Simulation summary

With PBE0-D3(BJ)/SMD//B3LYP-D4 with 12 explicit outer waters, we obtain for the [Sn(C₆H₅O₇)(OH)₃]²⁻ + 2 H⁺ + 2 e⁻ ⇌ [Sn(C₆H₄O₇)(H₂O)]²⁻ + 2 H₂O couple in water (ligand, in any protonation state: citrate) (remark: the method's mean absolute error on like measurements is 0.19 V) a standard potential E° vs. SHE of 0.20 V.

With PBE0-D3(BJ)/SMD//B3LYP-D4 with 12 explicit outer waters, we obtain for the aqueous half-reaction [VO2F(OH)]⁻ + H2O + H⁺ + e⁻ ⇌ [VOF(OH)2(H2O)]⁻ (remark: the method's mean absolute error on like measurements is 0.19 V) a standard potential E° vs. SHE of 0.57 V.

Calculations on the aqueous half-reaction [Ce(C6H5O7)(H2O)5]⁺ + H2O + e⁻ ⇌ [Ce(C6H5O7)(H2O)6] (ligand, in any protonation state: citrate) with ωB97M-V/C-PCM//B3LYP-D4 with no outer waters and a literature proton hydration energy (remark: the same calculation in ωB97M-V/SMD missed its lab check) yield a standard potential E° vs. SHE of 1.66 V.

With r2SCAN-D4/SMD//B3LYP-D4 with no outer waters and a literature proton hydration energy, we obtain for the aqueous half-reaction [Ce(C5H7O2)(H2O)6]³⁺ + H2O + e⁻ ⇌ [Ce(C5H7O2)(H2O)7]²⁺ (ligand, in any protonation state: acetylacetonate) (remark: the same calculation in ωB97M-V/SMD missed its lab check; the method's mean absolute error on like measurements is 0.26 V; Ce's f orbital was held fixed, which can move it by several kJ/mol) a standard potential E° vs. SHE of 0.98 V.